[DFT (PBEsol)] Ga5InNPSb4 in No. 25 (remark: doubtful: the cell and its end members may not have kept one structure): energy of mixing from In6NPSb4 and Ga6NPSb4 in the Pmm2 structure = -30.51 meV/atom
[PET-OMat-S (machine-learned potential)] Ga2In4NPSb4 in No. 25 (remark: doubtful: the cell and its end members may not have kept one structure): energy of mixing from In6NPSb4 and Ga6NPSb4 in the Pmm2 structure = 46.29 meV/atom